{"compound": "Li14P2N6O3", "space_group": "P-3, no. 147", "system": "neutral vacancy on the N sublattice, 25-atom cell", "method": "r²SCAN0", "calculated largest E_g near the Fermi energy [eV]": 2.115, "calculated HOMO-LUMO gap [eV]": 1.830, "M_tot per cell [μ_B]": 1, "highest spin magnetic moment among all atomic sites [μ_B]": 0.069}
{"compound": "thortveitite-type indium pyrosilicate", "system": "W replacing In, 1 in 6", "method": "DSH", "calculated largest E_g near the Fermi energy [eV]": 3.471, "calculated HOMO-LUMO gap [eV]": 2.963, "M_tot per cell [μ_B]": 3}